First-principles data

* rearranged NH₂/NH-terminated amorphous Si₃N₄ after adsorption of 6.9 HF/nm², 1.16 nm² surface cell: HSE06//r2SCAN+rVV10 (remark: a rebuilt layer, which a real surface needn't reach; one patch of a glass that a learned potential made) E_VBM − E_vac for the upper half of the slab -6.72 eV, vacuum-referenced CBM projected on the upper half of the slab -1.24 eV
* a rearranged form of amorphous Al2O3 with F, after replacing 3.6 O per nm² by 2 F each, 1.11 nm² cell: r2SCAN+rVV10 (remark: a rebuilt layer, which a real surface needn't reach; one patch of a glass that a learned potential made) E_VBM − E_vac for the upper half of the slab -9.21 eV, vacuum-referenced CBM projected on the upper half of the slab -3.46 eV
* AlN(0001) (initially 0.75 ML NH₂ + 0.25 ML NH₃ filling the Al top sites) with 9.0 Cl atoms per nm² in place of NH₂, 1.00 nm² surface cell: r2SCAN+rVV10 (remark: the polar slab has an unscreened field) E_VBM − E_vac for the upper half of the slab -6.31 eV
* initially clean rutile TiO₂(110) with 3.5 adsorbed HF molecules per nm², 1.15 nm² surface cell: HSE06//r2SCAN+rVV10 (remark: a rebuilt layer, which a real surface needn't reach; sensitive to the slab's thickness) E_VBM − E_vac for the upper half of the slab -8.53 eV, vacuum-referenced CBM projected on the upper half of the slab -4.76 eV
* one-OH-one-H-per-dimer Si(100)-(2×1) with all OH on the same side of the row, after 1.7 nm⁻² of the OH is displaced by Cl, 1.18 nm² surface cell: HSE06//r2SCAN+rVV10 (remark: r2SCAN+rVV10 missed its lab check on level shifts) E_VBM − E_vac for the upper half of the slab -5.82 eV, vacuum-referenced CBM projected on the upper half of the slab -4.03 eV
* HF/hydroxylated In₂O₃(111) (bixbyite, 2.3 HF per nm² adsorbed on a surface with 3.4 bridging OH per nm²), 1.78 nm² surface cell: HSE06//r2SCAN+rVV10 (remark: a rebuilt layer, which a real surface needn't reach) E_VBM − E_vac for the upper half of the slab -7.55 eV, vacuum-referenced CBM projected on the upper half of the slab -4.78 eV
* initially bare Si0.5Ge0.5(100), with buckled dimers (p(2×2)), after adsorbing 0.8 HF per nm², 1.23 nm² surface cell: r2SCAN+rVV10 (remark: one random arrangement of the alloy; this method missed its lab check on level shifts) E_VBM − E_vac for the upper half of the slab -5.37 eV, vacuum-referenced CBM projected on the upper half of the slab -4.80 eV
* pristine InP(110) surface, 1.47 nm² surface cell: HSE06//r2SCAN+rVV10 E_VBM − E_vac for the upper half of the slab -5.60 eV, vacuum-referenced CBM projected on the upper half of the slab -3.83 eV
* reorganized amorphous SiO₂ surface with free OH sites after HF adsorption to a coverage of 0.7 nm⁻², 1.45 nm² surface cell: HSE06//r2SCAN+rVV10 (remark: a rebuilt layer, which a real surface needn't reach; one patch of a glass that a learned potential made) E_VBM − E_vac for the upper half of the slab -9.63 eV, vacuum-referenced CBM projected on the upper half of the slab -2.15 eV
* hydroxylated β-Ga2O3(010), with 5.8 terminal OH and 5.8 bridging OH per nm², 1.37 nm² surface cell: HSE06//r2SCAN+rVV10 E_VBM − E_vac for the upper half of the slab -7.78 eV, vacuum-referenced CBM projected on the upper half of the slab -3.10 eV
* chlorine-modified Y₂O₃(111) (bixbyite, bare starting surface, 1.5 substitutions/nm², each replacing one O with 2 Cl), 1.94 nm² surface cell: r2SCAN+rVV10 E_VBM − E_vac for the upper half of the slab -6.93 eV, vacuum-referenced CBM projected on the upper half of the slab -2.36 eV
* restructured hydroxylated hexagonal La₂O₃(0001) carrying OH, following ligand exchange of 10.0 OH nm⁻² for Br, 1.20 nm² surface cell: r2SCAN+rVV10 (remark: a rebuilt layer, which a real surface needn't reach) E_VBM − E_vac for the upper half of the slab -7.23 eV, vacuum-referenced CBM projected on the upper half of the slab -3.15 eV
* aminated monoclinic HfO₂(001) slab (bridging NH₂: 3.8 nm⁻², bridging OH: 3.8 nm⁻²) with 7.6 HCl nm⁻² adsorbed, 1.05 nm² surface cell: HSE06//r2SCAN+rVV10 (remark: a rebuilt layer, which a real surface needn't reach; the starting surface has a lower form) E_VBM − E_vac for the upper half of the slab -7.22 eV, vacuum-referenced CBM projected on the upper half of the slab -1.87 eV
* hydroxylated rutile SnO2(110), with 4.7 terminal OH and 4.7 bridging OH per nm², after adsorbing 3.1 HCl per nm², 1.29 nm² surface cell: HSE06//r2SCAN+rVV10 (remark: sensitive to the slab's thickness) E_VBM − E_vac for the upper half of the slab -8.10 eV, vacuum-referenced CBM projected on the upper half of the slab -5.48 eV
* fluorinated wurtzite ZnO(0001) surface with 5.6 bridging F atoms per nm², following uptake of 7.4 HF molecules per nm², 1.08 nm² surface cell: HSE06//r2SCAN+rVV10 (remark: a rebuilt layer, which a real surface needn't reach; the polar slab has an unscreened field) E_VBM − E_vac for the upper half of the slab -7.51 eV, vacuum-referenced CBM projected on the upper half of the slab -3.33 eV
* initially bare MgO(100), after replacing 2.8 O per nm² by 2 Cl each, 1.41 nm² surface cell: HSE06//r2SCAN+rVV10 (remark: a rebuilt layer, which a real surface needn't reach) E_VBM − E_vac for the upper half of the slab -8.03 eV, vacuum-referenced CBM projected on the upper half of the slab -2.31 eV